DFT results

- orthorhombic Sr<sub>2</sub>GeN<sub>2</sub>(110) surface [Cmce, no. 64], 9.7 Å thick film: r2SCAN meta-GGA ionization potential 2.70 eV
- rhombohedral KHS [R3m, no. 160], K-site Sr, sublattice concentration 1/12: DFT (PBEsol) substitution energy E<sub>sub</sub> 0.27 eV
- Mo2SiGe3 [Cm]: GAM density of states within about 0.4 eV of the Fermi energy 0.191 states/eV per atom
- Zr5Te4 [I4/m], Ta substituting for Zr (12-fold site), 4% Ta: DFT (PBEsol) density of states within about 0.4 eV of the Fermi energy 0.609 states/eV per atom
- 2H-WSe2 [P63/mmc], Sn substituting for Se, 1 in 16: r2SCAN+D3(BJ) substitution energy E<sub>sub</sub> 3.31 eV
- Ti<sub>2</sub>ZnGe<sub>3</sub>, (110)-oriented film, approximately 8 Å thick, indexed in the ordered unit cell, with Hf on the outermost Ti sites: vdW-DF-cx WF 3.93 eV
- rhombohedral LiTl<sub>2</sub>TiCl<sub>6</sub>(10-10) surface [R-3, no. 148], 6.0 Å thick film: r2SCAN meta-GGA net spin moment 0.10 μ_B/atom
- Ba4Sr8MgIn3 [I4mm]: DFT-LDA (remark: doubtful: it includes the strain energy of another functional's geometry) ΔH<sub>f</sub> -0.15 eV atom⁻¹
- monoclinic Mg<sub>5</sub>CuO<sub>6</sub> [C2/m, no. 12], Cu-site Ag, sublattice concentration 1/4: MVS maximum site-projected spin moment 0.671 Bohr magnetons
- tetragonal Sc<sub>3</sub>CoZn<sub>2</sub> [P4/mmm, no. 123]: HISS net spin moment 0.06 μ_B/atom
- TiFe2Rh [F-43m], (110) surface, 8.3 Å film: SCAN+rVV10 (remark: doubtful) density of states within about 0.2 eV of the Fermi energy 0.661 states/eV per atom, spin polarisation in the vicinity of the Fermi level -18.86 %, maximum site-projected spin moment 3.146 Bohr magnetons
- La<sub>2</sub>AlSi, (110)-oriented film, thickness: approx. 10 Å, indexing: ordered cell: DFT (PBEsol) cell parameter a 7.393 angstrom, b-axis lattice constant 8.879 angstrom, avg. NN distance r<sub>NN</sub> 2.759 angstrom, vertical height h between the lowest and highest atoms 9.361 angstrom